Computed values

cubic Br12 Ge3 Pb1 Rb4 (space group #229) | r2SCAN+rVV10 | mean Bader charge (Rb) 0.89 e | mean Bader charge (Pb) 1.14 e | mean Bader charge (Ge) 1.01 e | mean Bader charge (Br) -0.64 e
tetragonal Ba3 Cl2 In2 O5 (space group #139) | DFT-r2SCAN | mean Bader charge (Ba) 1.57 e | mean Bader charge (In) 1.90 e | mean Bader charge (O) -1.38 e | mean Bader charge (Cl) -0.80 e
Cs2CeI4Cl2 (space group C2/m) | r2SCAN+rVV10 | mean Bader charge (Cs) 0.85 e | mean Bader charge (Ce) 1.98 e | mean Bader charge (I) -0.58 e | mean Bader charge (Cl) -0.67 e
hexagonal Ir1 Mg1 Sc1 (space group #189) | DFT-r2SCAN | mean Bader charge (Sc) 1.59 e | mean Bader charge (Mg) 1.51 e | mean Bader charge (Ir) -3.10 e
trigonal Al1 Fe8 Zr3 (space group #156) | DFT-r2SCAN | mean Bader charge (Zr) 1.36 e | mean Bader charge (Fe) -0.59 e | mean Bader charge (Al) 0.61 e
monoclinic Cl8 H2 Mn1 Tl1 (space group #12) | r2SCAN+U+rVV10 | mean Bader charge (Tl) 1.39 e | mean Bader charge (Mn) 1.61 e | mean Bader charge (H) 0.41 e | mean Bader charge (Cl) -0.48 e
rhombohedral La8 O1 P3 Te4 (space group #166) | r2SCAN+rVV10 | mean Bader charge (La) 1.56 e | mean Bader charge (P) -1.90 e | mean Bader charge (O) -1.49 e | mean Bader charge (Te) -1.32 e
trigonal Br6 Cd1 Ce1 Tl1 (space group #163) | r2SCAN+U | mean Bader charge (Tl) 0.75 e | mean Bader charge (Ce) 2.01 e | mean Bader charge (Cd) 1.11 e | mean Bader charge (Br) -0.64 e
rhombohedral Ir1 Li7 O6 (space group #146) | DFT-r2SCAN | mean Bader charge (Li) 0.88 e | mean Bader charge (Ir) 1.93 e | mean Bader charge (O) -1.35 e
Tl8NpSe6 (space group R-3) | r2SCAN+rVV10 | mean Bader charge (Tl) 0.46 e | mean Bader charge (Np) 1.86 e | mean Bader charge (Se) -0.92 e
tetragonal Ir2 La1 Sn2 (space group #129) | DFT-r2SCAN | mean Bader charge (La) 1.65 e | mean Bader charge (Ir) -1.32 e | mean Bader charge (Sn) 0.49 e
tetragonal Cu9 Sn4 Sr1 (space group #140) | DFT-r2SCAN | mean Bader charge (Sr) 1.41 e | mean Bader charge (Cu) -0.17 e | mean Bader charge (Sn) 0.02 e
monoclinic As3 P1 S2 Y6 (space group #12) | DFT-r2SCAN | mean Bader charge (Y) 1.81 e | mean Bader charge (As) -1.90 e | mean Bader charge (P) -1.99 e | mean Bader charge (S) -1.58 e
hexagonal Co1 Ge2 Ti6 (space group #189) | DFT-r2SCAN | mean Bader charge (Ti) 1.02 e | mean Bader charge (Co) -2.35 e | mean Bader charge (Ge) -1.88 e
cubic Ba2 Bi1 Ga1 O6 (space group #225) | DFT-r2SCAN | mean Bader charge (Ba) 1.59 e | mean Bader charge (Bi) 2.57 e | mean Bader charge (Ga) 2.02 e | mean Bader charge (O) -1.29 e
triclinic O5 P1 Rb1 Te1 (space group #2) | DFT-r2SCAN | mean Bader charge (Rb) 0.90 e | mean Bader charge (P) 3.85 e | mean Bader charge (Te) 2.48 e | mean Bader charge (O) -1.45 e
monoclinic Be1 F6 Li4 (space group #9) | DFT-r2SCAN | mean Bader charge (Li) 0.91 e | mean Bader charge (Be) 1.77 e | mean Bader charge (F) -0.90 e
monoclinic P2 S6 Sr1 (space group #15) | r2SCAN+rVV10 | mean Bader charge (Sr) 1.60 e | mean Bader charge (P) 1.68 e | mean Bader charge (S) -0.83 e
Sr3Ce2ThAs6 (space group C2/m) | r2SCAN+rVV10 | mean Bader charge (Sr) 1.43 e | mean Bader charge (Ce) 1.68 e | mean Bader charge (Th) 2.01 e | mean Bader charge (As) -1.61 e
orthorhombic Ba3 In2 Sb4 (space group #58) | r2SCAN+rVV10 | mean Bader charge (Ba) 1.31 e | mean Bader charge (In) 0.41 e | mean Bader charge (Sb) -1.18 e
Ba5Sb9 (space group Fdd2) | r2SCAN+rVV10 | mean Bader charge (Ba) 1.31 e | mean Bader charge (Sb) -0.73 e
TiNi6Al3 (space group P21/m) | DFT-r2SCAN | mean Bader charge (Ti) 1.41 e | mean Bader charge (Ni) -1.19 e | mean Bader charge (Al) 1.90 e
hexagonal Au7 Sn3 Y3 (space group #176) | DFT-r2SCAN | mean Bader charge (Y) 1.82 e | mean Bader charge (Au) -0.87 e | mean Bader charge (Sn) 0.21 e
monoclinic Ag1 Rh2 Sr4 (space group #8) | DFT-r2SCAN | mean Bader charge (Sr) 1.17 e | mean Bader charge (Rh) -1.71 e | mean Bader charge (Ag) -1.27 e
orthorhombic As1 La1 O2 Ti1 (space group #63) | DFT-r2SCAN | mean Bader charge (La) 2.08 e | mean Bader charge (Ti) 1.86 e | mean Bader charge (As) -1.33 e | mean Bader charge (O) -1.31 e
monoclinic As3 Fe2 Te1 (space group #6) | DFT-r2SCAN | mean Bader charge (Fe) 0.34 e | mean Bader charge (As) -0.22 e | mean Bader charge (Te) -0.03 e
tetragonal Mo1 Ru2 V5 (space group #139) | DFT-r2SCAN | mean Bader charge (V) 0.71 e | mean Bader charge (Mo) -0.59 e | mean Bader charge (Ru) -1.49 e
K3PdRh3O8 (space group R-3m) | DFT-r2SCAN | mean Bader charge (K) 0.84 e | mean Bader charge (Pd) 1.33 e | mean Bader charge (Rh) 1.34 e | mean Bader charge (O) -0.99 e
tetragonal Al1 Cr1 Fe1 (space group #107) | DFT-r2SCAN | mean Bader charge (Cr) 0.11 e | mean Bader charge (Fe) -1.16 e | mean Bader charge (Al) 1.05 e
CaAlPaO5 (space group C2/c) | DFT-r2SCAN | mean Bader charge (Ca) 1.65 e | mean Bader charge (Al) 2.56 e | mean Bader charge (Pa) 3.00 e | mean Bader charge (O) -1.44 e
monoclinic Ga1 La2 Ru2 Sn1 (space group #8) | DFT-r2SCAN | mean Bader charge (La) 1.26 e | mean Bader charge (Ru) -0.97 e | mean Bader charge (Ga) -0.19 e | mean Bader charge (Sn) -0.38 e
monoclinic O1 Se1 Ta1 (space group #14) | r2SCAN+rVV10 | mean Bader charge (Ta) 2.07 e | mean Bader charge (O) -1.28 e | mean Bader charge (Se) -0.79 e